Relaxed structures from a DFT study of these cases:
- O on C's site with added H near the interface of SiO2 on 4H-SiC(11-20)
- O on C's site near the interface of SiO2 on 4H-SiC(11-20)

They can include metastable forms and reference structures, such as a clean host or a free molecule. Learned potentials proposed many of the starting structures, and made any amorphous part.

A periodic cell (C79H5O58Si106, charge +2, net moment 1 μB), relaxed in r2SCAN:
248
Lattice="10.6618 0 0 0 10.0772 0 0.455 0.5969 26.1351" pbc="T T T"
C 8.111 2.125 0.507
Si 2.836 0.191 0.593
C 2.841 2.098 0.569
C 4.564 7.092 0.63
Si 6.359 7.634 0.643
C 6.436 9.531 0.611
Si 8.136 0.233 0.702
Si 1.036 2.644 0.746
Si 6.34 2.74 0.743
Si 4.585 5.199 0.682
C 10.059 7.225 0.73
C 1.096 9.534 0.711
C 0.949 4.542 0.761
C 6.351 4.612 0.79
Si 9.93 5.349 0.76
Si 1.177 7.643 0.878
Si 9.034 2.734 2.112
Si 0.136 0.176 2.241
Si 5.474 0.164 2.15
C 0.145 2.058 2.249
C 5.482 2.052 2.241
Si 3.718 2.685 2.164
C 3.707 4.571 2.217
C 9.049 4.625 2.25
C 7.29 7.116 2.205
Si 3.747 7.727 2.223
Si 9.059 7.776 2.228
C 3.693 9.629 2.17
C 9.037 9.665 2.218
Si 1.931 5.169 2.267
Si 7.264 5.232 2.281
C 2.007 7.052 2.36
Si 2.835 0.182 3.73
C 2.824 2.073 3.726
C 8.162 2.097 3.707
Si 6.406 7.742 3.748
C 6.384 9.626 3.71
Si 8.153 0.207 3.752
Si 1.044 2.69 3.781
Si 6.376 2.695 3.762
C 1.045 4.573 3.802
C 6.377 4.583 3.794
Si 4.604 5.212 3.759
Si 9.935 5.219 3.787
C 4.637 7.111 3.753
C 9.944 7.122 3.768
Si 1.063 7.727 3.82
C 1.059 9.617 3.751
Si 0.167 0.182 5.304
Si 5.5 0.18 5.27
C 0.163 2.07 5.317
C 5.499 2.071 5.302
Si 3.72 2.697 5.276
Si 9.05 2.706 5.276
C 3.723 4.586 5.301
C 9.052 4.591 5.317
Si 1.949 5.213 5.325
Si 7.275 5.219 5.315
C 1.958 7.109 5.34
C 7.287 7.115 5.292
Si 3.735 7.736 5.289
Si 9.057 7.742 5.304
C 3.725 9.624 5.271
C 9.05 9.634 5.284
Si 2.84 0.182 6.814
Si 8.17 0.186 6.828
C 2.836 2.075 6.822
C 8.168 2.078 6.827
Si 6.39 2.7 6.836
Si 4.619 5.217 6.835
Si 9.95 5.221 6.846
C 4.627 7.112 6.826
C 9.956 7.117 6.839
Si 6.402 7.74 6.825
C 1.063 9.628 6.839
C 6.395 9.627 6.813
Si 1.059 2.7 6.853
C 1.063 4.587 6.863
C 6.394 4.588 6.851
Si 1.069 7.739 6.863
C 3.733 9.628 8.348
C 0.174 2.078 8.402
C 5.504 2.077 8.38
Si 3.727 2.699 8.359
Si 9.06 2.704 8.372
C 3.734 4.587 8.379
C 9.067 4.591 8.383
Si 1.958 5.219 8.396
Si 7.292 5.22 8.377
C 1.966 7.117 8.404
C 7.3 7.116 8.364
Si 3.738 7.742 8.351
Si 9.078 7.743 8.374
C 9.064 9.63 8.365
Si 0.177 10.262 8.384
Si 5.508 10.262 8.353
C 2.84 2.076 9.899
C 8.168 2.079 9.915
Si 1.06 2.704 9.948
Si 6.394 2.701 9.918
C 1.08 4.593 9.944
C 6.406 4.59 9.921
Si 4.634 5.216 9.904
Si 9.964 5.219 9.914
C 4.644 7.112 9.886
C 9.98 7.115 9.915
Si 1.09 7.747 9.944
Si 6.421 7.75 9.885
C 1.071 9.636 9.929
C 6.4 9.634 9.892
Si 2.845 10.255 9.882
Si 8.18 10.264 9.9
Si 3.718 2.701 11.428
C 9.079 4.591 11.45
Si 7.31 5.22 11.443
C 7.323 7.118 11.422
Si 3.743 7.736 11.365
Si 9.112 7.752 11.444
C 3.734 9.609 11.418
C 9.074 9.636 11.43
Si 5.503 10.272 11.422
C 5.492 2.086 11.47
C 10.823 2.094 11.516
Si 9.051 2.704 11.455
C 3.749 4.607 11.463
Si 1.967 5.221 11.488
C 2.009 7.117 11.52
Si 10.842 10.271 11.478
O 4.795 6.99 12.708
C 2.785 2.059 12.909
Si 6.476 7.76 12.923
C 6.388 9.63 12.942
C 8.126 2.062 12.989
Si 6.376 2.715 13.021
C 6.412 4.618 13.008
Si 4.643 5.165 12.997
Si 9.99 5.241 12.971
C 10.001 7.125 12.984
C 1.054 9.636 13.027
Si 8.161 10.237 12.957
Si 2.808 10.262 12.956
Si 1.057 2.74 13.077
C 1.124 4.64 13.056
Si 1.127 7.766 13.09
H 4.279 8.784 13.529
C 3.904 9.516 14.24
Si 3.62 2.637 14.422
C 9.036 9.56 14.448
Si 9.015 2.73 14.455
C 9.066 4.614 14.478
Si 7.323 5.303 14.509
C 7.275 7.164 14.47
Si 9.051 7.708 14.483
Si 10.752 10.213 14.549
Si 5.547 10.263 14.535
C 10.766 2.035 14.611
C 5.404 2.076 14.552
C 3.781 4.57 14.571
Si 2.025 5.36 14.617
C 2.001 7.236 14.694
H 8.535 9.936 15.348
Si 3.504 8.169 15.361
H 2.918 2.16 15.632
O 4.836 7.308 15.746
O 0.985 4.995 15.815
O 9.742 6.925 15.8
O 6.265 9.497 15.8
O 5.513 2.728 15.859
O 6.462 5.042 15.873
Si 10.047 5.294 15.926
O 0.554 9.48 15.935
O 8.481 2.333 15.968
O 0.366 2.417 16.019
Si 5.015 4.319 16.01
Si 6.37 7.852 15.97
Si 1.33 8.103 16.314
O 2.819 8.686 16.724
Si 9.707 2.788 16.971
O 9.614 4.416 17.223
O 4.306 4.612 17.41
O 7.043 7.491 17.393
O 0.923 7.254 17.628
O 9.711 2.053 18.372
Si 7.035 8.099 18.922
Si 4.396 4.292 18.998
O 5.567 8.78 18.999
O 8.367 9.025 19.045
Si 1.356 7.682 19.148
O 3.912 2.793 19.27
O 2.942 7.966 19.273
O 5.946 4.43 19.414
O 0.405 8.958 19.443
O 3.623 10.381 19.544
O 3.477 5.315 19.82
Si 4.154 8.899 19.783
Si 9.244 2.164 19.92
O 7.692 2.562 19.997
Si 9.614 9.284 20.07
Si 3.228 1.685 20.206
O 1.114 6.451 20.171
O 7.17 7.09 20.168
O 1.632 1.927 20.256
O 9.507 0.726 20.566
Si 6.785 3.735 20.613
O 10.119 3.211 20.779
Si 2.322 5.648 20.907
Si 0.934 2.896 21.344
O 7.685 4.857 21.326
O 4.431 8.573 21.346
O 9.55 8.414 21.414
O 1.727 4.287 21.512
Si 7.133 6.339 21.602
O 5.77 3.197 21.723
O 3.68 1.716 21.759
O 5.607 6.342 22.148
O 2.979 6.502 22.118
Si 4.347 7.33 22.373
Si 4.949 2.169 22.628
O 0.969 2.198 22.822
O 8.047 6.952 22.795
Si 8.903 8.318 22.869
O 5.849 0.892 22.986
O 7.92 9.534 23.224
Si 7.135 0.669 23.925
O 8.045 2.016 23.917
O 4.408 7.911 23.882
O 4.507 2.881 24.003
O 10.04 3.755 24.042
O 10.109 8.261 23.969
Si 0.849 3.096 24.157
O 2.204 4 24.34
O 7.595 4.56 24.42
Si 8.634 3.294 24.713
Si 3.639 3.671 25.086
Si 3.975 8.363 25.351
Si 10.287 8.954 25.399
O 6.459 10.505 25.407
O 4.322 5.099 25.504
Si 7.784 5.803 25.471
O 7.479 7.433 25.458
O 0.989 9.959 25.548
O 3.867 10.002 25.458
O 9.205 10.146 25.529
O 0.759 2.436 25.644
H 6.016 2.9 25.718
O 9.395 5.663 25.655
O 2.477 7.763 25.689
H 1.928 5.526 26.019

A periodic cell (C79H5O58Si106, charge +1), relaxed in r2SCAN:
248
Lattice="10.6618 0 0 0 10.0772 0 0.455 0.5969 26.1351" pbc="T T T"
C 8.116 2.122 0.509
Si 2.825 0.166 0.604
C 2.844 2.087 0.57
C 4.574 7.088 0.637
C 6.435 9.532 0.625
Si 8.138 0.223 0.707
Si 4.591 5.196 0.693
C 10.072 7.229 0.728
Si 6.366 7.635 0.651
C 1.107 9.52 0.74
Si 1.04 2.643 0.76
Si 6.347 2.738 0.753
C 0.957 4.54 0.764
C 6.358 4.609 0.799
Si 9.944 5.361 0.763
Si 1.196 7.677 0.872
Si 9.046 2.74 2.119
Si 0.152 0.182 2.209
Si 5.474 0.16 2.159
C 5.486 2.048 2.246
Si 3.723 2.679 2.167
C 3.712 4.563 2.222
C 7.297 7.119 2.209
Si 3.746 7.723 2.231
Si 9.074 7.782 2.219
C 3.701 9.627 2.179
C 9.041 9.669 2.218
C 0.145 2.066 2.256
C 9.053 4.631 2.251
Si 1.939 5.173 2.27
Si 7.275 5.235 2.288
C 2.01 7.043 2.357
Si 2.832 0.178 3.728
Si 8.16 0.206 3.745
C 2.825 2.071 3.728
C 8.165 2.099 3.709
Si 6.411 7.744 3.748
C 6.39 9.627 3.718
Si 1.044 2.691 3.781
Si 6.383 2.694 3.765
C 1.049 4.573 3.805
C 6.381 4.583 3.798
Si 4.61 5.21 3.76
Si 9.943 5.224 3.786
C 4.644 7.11 3.759
C 9.948 7.125 3.769
Si 1.069 7.731 3.808
C 1.06 9.62 3.751
Si 0.172 0.179 5.293
Si 5.502 0.179 5.268
C 0.166 2.07 5.319
C 5.501 2.072 5.304
Si 3.722 2.695 5.274
Si 9.055 2.705 5.275
C 3.725 4.585 5.303
C 9.057 4.591 5.317
Si 1.951 5.214 5.321
Si 7.281 5.219 5.314
C 1.961 7.11 5.338
C 7.292 7.115 5.295
Si 3.737 7.736 5.29
Si 9.063 7.746 5.298
C 3.727 9.624 5.274
C 9.053 9.636 5.287
Si 2.842 0.18 6.811
Si 8.173 0.185 6.822
C 2.838 2.075 6.822
C 8.17 2.078 6.827
Si 1.061 2.698 6.849
Si 6.393 2.699 6.835
Si 4.622 5.217 6.833
Si 9.954 5.221 6.842
C 4.629 7.112 6.832
C 9.958 7.117 6.84
Si 6.404 7.741 6.823
C 1.065 9.627 6.839
C 6.397 9.628 6.816
C 1.066 4.587 6.863
C 6.396 4.588 6.852
Si 1.072 7.74 6.857
C 3.735 9.628 8.349
C 0.176 2.077 8.402
C 5.506 2.077 8.381
Si 3.729 2.697 8.357
Si 9.062 2.701 8.369
C 3.736 4.587 8.38
C 9.069 4.59 8.382
Si 1.961 5.218 8.39
Si 7.295 5.219 8.373
C 1.967 7.115 8.402
C 7.301 7.115 8.367
Si 3.739 7.743 8.355
Si 9.079 7.743 8.368
C 9.067 9.63 8.366
Si 0.181 10.26 8.378
Si 5.51 10.26 8.35
C 2.844 2.074 9.899
C 8.17 2.077 9.915
Si 1.064 2.698 9.944
Si 6.396 2.698 9.917
C 1.082 4.59 9.941
C 6.408 4.589 9.92
Si 4.636 5.218 9.902
Si 9.967 5.217 9.908
C 4.642 7.112 9.9
C 9.979 7.113 9.914
Si 1.092 7.746 9.937
Si 6.418 7.75 9.883
C 1.074 9.633 9.927
C 6.403 9.634 9.893
Si 2.85 10.251 9.883
Si 8.182 10.261 9.896
Si 3.721 2.695 11.428
Si 9.055 2.696 11.45
C 9.08 4.586 11.445
Si 7.311 5.222 11.436
C 7.313 7.12 11.429
Si 3.747 7.748 11.388
Si 9.102 7.752 11.434
C 3.743 9.606 11.414
C 9.076 9.633 11.433
Si 5.504 10.266 11.422
C 5.498 2.084 11.472
C 10.825 2.088 11.513
C 3.753 4.605 11.461
Si 1.972 5.216 11.478
C 2.01 7.112 11.513
Si 10.85 10.265 11.475
O 4.789 6.996 12.738
C 2.79 2.048 12.898
Si 6.441 7.775 12.917
C 6.385 9.631 12.947
C 8.133 2.057 12.989
Si 6.383 2.713 13.021
C 1.125 4.627 13.047
C 6.419 4.62 13.002
Si 4.647 5.16 12.989
Si 9.992 5.23 12.958
C 9.992 7.114 12.97
C 1.068 9.626 13.017
Si 2.851 10.228 12.978
Si 8.161 10.232 12.958
Si 1.069 2.721 13.067
Si 1.116 7.762 13.059
C 3.842 9.66 14.343
Si 3.622 2.604 14.415
C 5.416 2.081 14.538
Si 9.025 2.713 14.451
C 9.069 4.605 14.473
Si 7.325 5.294 14.497
C 7.268 7.165 14.466
Si 9.062 7.705 14.462
C 9.056 9.553 14.451
Si 10.786 10.192 14.546
Si 5.485 10.254 14.512
C 10.777 2.02 14.61
C 3.79 4.566 14.565
Si 2.029 5.343 14.59
C 1.978 7.218 14.659
Si 3.432 8.261 15.227
H 8.561 9.934 15.352
H 2.914 2.218 15.649
O 0.994 4.996 15.806
O 9.745 6.917 15.788
O 6.267 9.502 15.784
O 5.531 2.708 15.873
O 6.455 5.047 15.862
Si 10.054 5.283 15.912
O 4.839 7.318 15.898
O 0.595 9.443 15.933
O 8.493 2.327 15.971
O 0.38 2.409 16.02
Si 5.025 4.281 15.99
Si 6.487 7.906 15.967
Si 1.318 8.03 16.305
H 4.529 6.938 16.743
O 2.843 8.495 16.728
Si 9.723 2.782 16.965
O 9.626 4.412 17.217
O 4.344 4.691 17.395
O 7.084 7.505 17.404
O 0.878 7.228 17.644
O 9.729 2.055 18.373
Si 7.022 8.105 18.946
Si 4.398 4.329 18.989
O 5.509 8.688 18.969
O 8.302 9.092 19.084
O 3.874 2.842 19.245
Si 1.3 7.688 19.156
O 2.875 8.026 19.3
O 5.945 4.439 19.414
O 0.338 8.956 19.429
O 3.694 10.42 19.524
O 3.484 5.379 19.783
Si 4.126 8.911 19.793
Si 9.262 2.189 19.919
O 7.711 2.592 19.978
Si 9.573 9.312 20.096
Si 3.242 1.707 20.196
O 1.097 6.454 20.185
O 7.189 7.087 20.17
O 1.641 1.903 20.258
O 9.507 0.756 20.585
Si 6.792 3.745 20.613
O 10.149 3.233 20.766
Si 2.329 5.664 20.897
Si 0.957 2.893 21.343
O 7.69 4.866 21.326
O 4.42 8.59 21.349
O 9.52 8.43 21.424
O 1.78 4.273 21.468
Si 7.137 6.345 21.615
O 3.698 1.737 21.744
O 5.779 3.197 21.712
O 5.602 6.355 22.126
O 2.981 6.514 22.108
Si 4.346 7.343 22.383
Si 4.958 2.179 22.637
O 0.983 2.209 22.82
O 8.046 6.956 22.802
Si 8.895 8.328 22.896
O 5.851 0.901 22.994
O 7.895 9.536 23.22
Si 7.136 0.676 23.947
O 8.043 2.024 23.914
O 4.419 7.913 23.886
O 4.511 2.903 23.996
O 10.041 3.744 24.034
O 10.106 8.272 23.97
Si 0.852 3.093 24.171
O 2.211 3.996 24.334
O 7.603 4.563 24.424
Si 8.639 3.293 24.729
Si 3.64 3.668 25.103
Si 3.979 8.36 25.364
Si 10.317 8.986 25.401
O 6.456 10.516 25.419
O 4.328 5.096 25.51
Si 7.793 5.8 25.488
O 7.48 7.428 25.461
O 0.991 9.953 25.511
O 3.883 9.997 25.461
O 9.171 10.127 25.523
O 0.758 2.443 25.654
H 6.021 2.909 25.726
O 9.404 5.653 25.66
O 2.495 7.742 25.692
H 1.939 5.531 26.028

A periodic cell (C79H5O58Si106, charge +2, net moment 1 μB), relaxed in HSE06:
248
Lattice="10.6618 0 0 0 10.0772 0 0.455 0.5969 26.1351" pbc="T T T"
C 8.109 2.121 0.532
Si 2.808 0.163 0.621
C 2.836 2.084 0.585
C 6.422 9.529 0.631
Si 8.125 0.221 0.726
Si 4.58 5.196 0.714
C 4.559 7.085 0.653
C 10.059 7.23 0.749
Si 6.352 7.63 0.669
Si 1.035 2.647 0.772
Si 6.339 2.737 0.769
C 0.948 4.542 0.783
C 6.346 4.607 0.824
Si 9.935 5.362 0.786
C 1.087 9.523 0.752
Si 1.182 7.68 0.896
Si 9.033 2.74 2.131
Si 0.138 0.184 2.22
Si 5.46 0.159 2.165
Si 3.711 2.678 2.176
C 3.698 4.562 2.24
C 7.283 7.12 2.228
Si 3.731 7.724 2.242
Si 9.059 7.784 2.233
C 3.686 9.627 2.195
C 9.028 9.67 2.237
C 5.473 2.047 2.26
C 0.132 2.068 2.267
C 9.04 4.631 2.27
Si 1.926 5.174 2.284
Si 7.264 5.237 2.305
C 1.998 7.044 2.378
Si 2.815 0.181 3.737
C 2.808 2.073 3.738
C 8.148 2.103 3.72
C 6.373 9.63 3.729
Si 8.142 0.211 3.753
Si 1.028 2.695 3.786
Si 6.367 2.697 3.77
C 1.033 4.576 3.819
C 6.364 4.586 3.813
Si 4.595 5.214 3.768
Si 9.928 5.228 3.796
C 4.629 7.113 3.774
C 9.933 7.128 3.785
Si 1.052 7.735 3.818
Si 6.395 7.747 3.758
C 1.044 9.624 3.764
Si 0.151 0.186 5.294
Si 5.482 0.185 5.271
C 0.145 2.076 5.325
C 5.48 2.077 5.309
Si 3.703 2.701 5.274
Si 9.036 2.711 5.275
C 3.706 4.591 5.313
C 9.037 4.597 5.327
Si 1.933 5.221 5.324
Si 7.263 5.226 5.318
C 7.274 7.121 5.31
Si 3.718 7.742 5.294
Si 9.043 7.752 5.304
C 3.708 9.63 5.287
C 9.033 9.642 5.298
C 1.943 7.116 5.351
Si 2.818 0.19 6.813
Si 8.15 0.194 6.823
C 2.814 2.083 6.826
C 8.146 2.087 6.83
Si 1.038 2.707 6.844
Si 6.371 2.708 6.827
Si 4.601 5.225 6.831
Si 9.933 5.231 6.841
C 4.608 7.12 6.842
Si 6.382 7.75 6.826
C 1.043 9.636 6.845
C 6.375 9.636 6.827
C 1.044 4.595 6.867
C 6.374 4.596 6.858
C 9.937 7.126 6.851
Si 1.049 7.749 6.856
Si 5.484 0.196 8.349
Si 3.704 2.708 8.348
Si 0.154 0.195 8.368
C 0.15 2.088 8.399
C 5.479 2.087 8.374
Si 9.038 2.713 8.359
C 3.71 4.597 8.382
C 9.044 4.602 8.383
Si 1.937 5.23 8.383
Si 7.273 5.233 8.365
C 1.943 7.126 8.406
C 7.277 7.128 8.378
Si 3.713 7.753 8.351
Si 9.053 7.755 8.368
C 3.711 9.638 8.364
C 9.041 9.642 8.374
C 2.814 2.087 9.897
C 8.142 2.092 9.909
Si 1.034 2.714 9.928
Si 6.371 2.712 9.888
C 1.054 4.604 9.936
C 6.38 4.605 9.916
Si 4.61 5.232 9.889
Si 9.941 5.233 9.897
C 4.616 7.125 9.903
C 9.949 7.128 9.923
Si 1.061 7.759 9.926
Si 6.39 7.766 9.884
C 1.045 9.647 9.924
C 6.374 9.647 9.906
Si 2.818 10.266 9.882
Si 8.153 10.277 9.892
C 5.465 2.096 11.439
Si 3.691 2.715 11.408
Si 9.029 2.715 11.432
C 9.05 4.607 11.439
Si 7.289 5.256 11.407
C 7.275 7.15 11.445
Si 3.712 7.754 11.373
Si 9.067 7.769 11.436
C 3.721 9.613 11.443
C 9.039 9.65 11.437
Si 5.482 10.283 11.422
Si 10.809 10.288 11.448
C 10.795 2.108 11.498
C 3.724 4.625 11.456
Si 1.939 5.234 11.462
C 1.975 7.128 11.507
O 4.758 7.024 12.752
C 2.757 2.074 12.895
Si 6.366 2.75 12.931
Si 9.97 5.25 12.94
Si 2.774 10.259 12.948
C 8.103 2.073 12.976
Si 1.026 2.744 13.045
C 1.095 4.643 13.033
C 6.383 4.639 12.973
Si 4.613 5.206 12.968
C 9.949 7.134 12.978
Si 1.052 7.785 13.027
Si 6.409 7.784 12.952
C 1.015 9.651 12.984
C 6.362 9.652 12.988
Si 8.154 10.247 12.968
H 2.992 7.546 14.285
C 3.844 9.703 14.296
Si 3.6 2.692 14.373
Si 9.009 2.714 14.437
Si 7.368 5.287 14.376
Si 5.495 0.379 14.456
C 5.407 2.235 14.457
C 3.747 4.626 14.547
C 9.061 4.598 14.463
C 7.276 7.144 14.46
Si 9.046 7.722 14.498
C 9.032 9.572 14.484
Si 10.768 10.223 14.521
C 10.76 2.045 14.587
Si 1.981 5.38 14.567
C 1.984 7.246 14.581
H 8.53 9.941 15.388
H 3.004 2.245 15.655
O 5.713 2.939 15.676
O 0.969 5.042 15.787
O 9.685 6.914 15.809
O 0.734 9.513 15.844
O 6.382 5.296 15.867
Si 10.037 5.309 15.91
Si 4.32 8.91 15.88
O 8.497 2.329 15.957
O 0.37 2.45 15.968
Si 4.944 4.365 15.97
O 4.878 7.376 15.982
O 5.72 9.797 15.978
Si 6.445 7.021 16.102
Si 1.661 8.228 16.197
O 3.024 8.965 16.785
Si 9.726 2.795 16.947
O 9.606 4.422 17.194
O 4.348 4.594 17.412
O 1.206 7.342 17.467
O 7.144 7.274 17.5
O 9.75 2.065 18.341
O 5.584 8.684 18.936
Si 4.455 4.271 19.015
Si 7.059 8.019 18.98
Si 1.424 7.673 19.055
O 8.364 8.964 19.054
O 3.907 2.802 19.273
O 2.975 8.029 19.302
O 6.014 4.37 19.387
O 0.371 8.853 19.36
O 3.792 10.403 19.577
O 3.587 5.349 19.803
Si 4.227 8.892 19.816
Si 9.305 2.142 19.902
O 7.761 2.551 20.007
O 1.186 6.389 20.009
Si 9.63 9.226 20.062
Si 3.29 1.674 20.243
O 1.69 1.86 20.285
O 7.15 7.068 20.251
O 9.564 0.685 20.492
Si 6.837 3.707 20.627
O 10.19 3.178 20.75
Si 2.373 5.646 20.842
Si 0.997 2.877 21.343
O 1.801 4.271 21.423
O 7.7 4.845 21.353
O 9.569 8.405 21.428
O 4.533 8.539 21.353
O 5.798 3.169 21.704
Si 7.135 6.311 21.685
O 3.721 1.727 21.79
O 2.978 6.533 22.052
O 5.609 6.303 22.223
Si 4.357 7.314 22.402
Si 4.987 2.179 22.668
O 1.003 2.233 22.831
O 8.069 6.957 22.826
Si 8.922 8.328 22.895
O 5.88 0.907 23.026
O 7.928 9.543 23.212
O 4.366 7.904 23.895
Si 7.167 0.667 23.969
O 8.063 2.019 23.951
O 4.528 2.923 24.011
O 10.118 8.28 23.985
O 10.043 3.747 24.056
Si 0.855 3.106 24.186
O 2.215 4.001 24.355
O 7.602 4.556 24.458
Si 8.647 3.294 24.76
Si 3.642 3.668 25.119
Si 3.956 8.356 25.38
Si 10.308 8.986 25.42
O 6.469 10.5 25.433
O 4.322 5.093 25.537
Si 7.787 5.794 25.517
O 7.468 7.416 25.49
O 0.974 9.957 25.547
O 3.872 9.991 25.486
O 9.155 10.118 25.546
O 0.759 2.45 25.665
H 6.013 2.904 25.742
O 9.394 5.645 25.688
O 2.476 7.745 25.719
H 1.927 5.534 26.045

A periodic cell (C79H5O58Si106, charge +1), relaxed in HSE06:
248
Lattice="10.6618 0 0 0 10.0772 0 0.455 0.5969 26.1351" pbc="T T T"
C 8.117 2.12 0.532
Si 2.82 0.159 0.617
C 2.846 2.08 0.584
C 4.571 7.083 0.647
C 6.433 9.53 0.63
Si 8.136 0.22 0.724
Si 4.591 5.193 0.711
C 10.072 7.227 0.743
Si 6.364 7.629 0.663
C 1.099 9.518 0.745
Si 1.045 2.643 0.772
Si 6.348 2.737 0.77
C 0.959 4.538 0.781
C 6.357 4.606 0.823
Si 9.946 5.359 0.784
Si 1.196 7.676 0.889
Si 9.045 2.737 2.131
Si 0.152 0.18 2.217
Si 5.474 0.156 2.165
Si 3.723 2.675 2.176
C 3.711 4.559 2.236
C 7.299 7.117 2.22
Si 3.746 7.721 2.237
Si 9.074 7.781 2.229
C 3.7 9.624 2.189
C 9.042 9.667 2.232
C 5.485 2.044 2.259
C 0.145 2.064 2.267
C 9.054 4.628 2.268
Si 1.94 5.17 2.282
Si 7.277 5.234 2.304
C 2.013 7.04 2.371
Si 2.831 0.177 3.733
C 2.823 2.069 3.735
C 8.163 2.099 3.718
C 6.389 9.626 3.723
Si 8.159 0.206 3.752
Si 1.043 2.69 3.787
Si 6.382 2.693 3.772
C 1.049 4.572 3.816
C 6.381 4.582 3.809
Si 4.611 5.21 3.767
Si 9.944 5.224 3.796
C 4.646 7.109 3.764
C 9.95 7.124 3.778
Si 1.069 7.73 3.815
Si 6.412 7.743 3.754
C 1.06 9.619 3.758
Si 0.17 0.18 5.294
Si 5.501 0.18 5.268
C 0.163 2.071 5.323
C 5.498 2.072 5.308
Si 3.721 2.696 5.275
Si 9.053 2.705 5.278
C 3.725 4.586 5.308
C 9.056 4.592 5.324
Si 1.952 5.216 5.325
Si 7.282 5.22 5.319
C 1.963 7.111 5.344
C 7.294 7.116 5.299
Si 3.738 7.737 5.289
Si 9.064 7.747 5.301
C 3.727 9.625 5.276
C 9.052 9.637 5.291
Si 2.839 0.184 6.807
Si 8.172 0.188 6.82
C 2.835 2.077 6.822
C 8.167 2.081 6.828
Si 1.058 2.701 6.848
Si 6.391 2.701 6.834
Si 4.623 5.219 6.831
Si 9.954 5.224 6.843
C 4.632 7.114 6.827
C 9.961 7.119 6.841
Si 6.406 7.743 6.82
C 1.064 9.63 6.84
C 6.396 9.63 6.814
C 1.065 4.59 6.866
C 6.395 4.59 6.855
Si 1.072 7.743 6.857
Si 3.74 7.746 8.341
C 3.734 9.631 8.343
Si 5.508 10.265 8.342
C 0.172 2.082 8.4
C 5.502 2.08 8.377
Si 3.726 2.701 8.35
Si 9.059 2.706 8.364
C 3.735 4.59 8.376
C 9.069 4.595 8.38
Si 1.961 5.223 8.388
Si 7.296 5.224 8.37
C 1.97 7.12 8.401
C 7.304 7.119 8.361
Si 9.081 7.747 8.364
C 9.065 9.634 8.361
Si 0.177 10.265 8.372
C 2.838 2.08 9.891
C 8.166 2.084 9.908
Si 1.059 2.707 9.938
Si 6.393 2.705 9.908
C 1.081 4.598 9.937
C 6.407 4.595 9.915
Si 4.637 5.22 9.892
Si 9.966 5.223 9.902
C 4.648 7.116 9.879
C 9.984 7.119 9.907
Si 1.093 7.752 9.932
Si 6.424 7.755 9.873
C 1.071 9.64 9.921
C 6.4 9.639 9.884
Si 2.844 10.26 9.867
Si 8.179 10.268 9.885
Si 3.717 2.707 11.413
Si 9.05 2.708 11.44
C 9.08 4.596 11.438
Si 7.312 5.226 11.429
C 7.326 7.123 11.41
Si 3.746 7.741 11.35
Si 9.113 7.758 11.427
C 3.734 9.615 11.404
C 9.074 9.642 11.416
Si 5.502 10.279 11.404
C 5.49 2.092 11.459
C 10.82 2.1 11.505
C 3.749 4.613 11.45
Si 1.969 5.226 11.472
C 2.012 7.122 11.51
Si 10.841 10.277 11.459
O 4.801 6.995 12.692
C 2.78 2.067 12.89
Si 6.475 7.766 12.905
C 6.389 9.637 12.923
Si 8.161 10.243 12.934
Si 2.806 10.271 12.932
C 8.124 2.068 12.975
Si 6.375 2.72 13.004
C 1.124 4.645 13.04
C 6.415 4.625 12.993
Si 4.646 5.172 12.978
Si 9.991 5.247 12.95
C 10.003 7.131 12.966
C 1.054 9.644 13.008
Si 1.054 2.743 13.059
Si 1.127 7.774 13.07
H 4.287 8.8 13.494
C 3.905 9.524 14.211
Si 3.623 2.646 14.396
Si 9.019 2.737 14.435
C 9.036 9.567 14.426
C 5.404 2.09 14.529
C 9.067 4.623 14.456
Si 7.322 5.313 14.489
C 7.277 7.175 14.455
Si 9.054 7.716 14.458
Si 10.75 10.221 14.522
Si 5.544 10.276 14.505
C 10.768 2.045 14.597
C 3.782 4.578 14.551
Si 2.027 5.369 14.591
C 2.002 7.244 14.674
Si 3.504 8.181 15.331
H 8.533 9.94 15.325
H 2.927 2.178 15.613
O 4.837 7.328 15.722
O 5.517 2.735 15.824
O 0.988 5.013 15.791
O 6.458 5.054 15.848
O 9.748 6.934 15.774
O 6.264 9.514 15.771
Si 10.052 5.307 15.894
Si 6.368 7.873 15.948
O 0.551 9.484 15.906
O 8.494 2.347 15.952
O 0.369 2.434 15.984
Si 5.02 4.318 15.987
Si 1.33 8.112 16.288
O 2.817 8.698 16.69
Si 9.721 2.809 16.944
O 9.623 4.434 17.193
O 4.322 4.601 17.394
O 7.027 7.531 17.381
O 0.926 7.281 17.612
O 9.737 2.092 18.351
Si 7.025 8.119 18.916
Si 4.391 4.304 18.986
O 5.558 8.793 19.015
O 8.352 9.046 19.049
Si 1.347 7.708 19.134
O 3.904 2.812 19.272
O 2.927 8.01 19.265
O 5.93 4.446 19.426
O 0.379 8.966 19.43
O 3.636 10.411 19.552
O 3.458 5.335 19.778
Si 4.145 8.925 19.794
Si 9.26 2.2 19.896
O 7.715 2.617 19.957
O 7.174 7.096 20.144
Si 9.599 9.307 20.071
Si 3.241 1.708 20.226
O 1.115 6.475 20.152
O 1.647 1.941 20.283
O 9.499 0.757 20.53
Si 6.792 3.757 20.61
O 10.136 3.229 20.768
Si 2.322 5.67 20.884
O 7.679 4.887 21.319
Si 0.942 2.919 21.357
O 9.548 8.467 21.427
O 4.405 8.601 21.355
O 1.731 4.314 21.494
Si 7.133 6.371 21.591
O 5.808 3.185 21.724
O 3.711 1.741 21.767
O 5.607 6.384 22.127
O 2.986 6.516 22.09
Si 4.34 7.353 22.38
Si 4.973 2.186 22.651
O 0.975 2.234 22.832
O 8.049 6.986 22.771
Si 8.906 8.348 22.887
O 5.862 0.913 23.026
O 7.911 9.553 23.234
O 4.393 7.908 23.891
Si 7.149 0.681 23.969
O 8.055 2.026 23.952
O 4.518 2.917 24.005
O 10.103 8.278 23.98
O 10.044 3.752 24.069
Si 0.854 3.103 24.189
O 2.214 3.997 24.362
O 7.607 4.561 24.456
Si 8.646 3.297 24.76
Si 3.645 3.666 25.117
Si 3.971 8.354 25.372
Si 10.315 8.983 25.412
O 6.469 10.515 25.44
O 4.33 5.089 25.535
Si 7.795 5.795 25.516
O 7.477 7.416 25.482
O 0.986 9.95 25.538
O 3.881 9.989 25.481
O 9.17 10.121 25.547
O 0.764 2.444 25.668
H 6.022 2.91 25.741
O 9.402 5.648 25.689
O 2.491 7.741 25.711
H 1.938 5.53 26.044
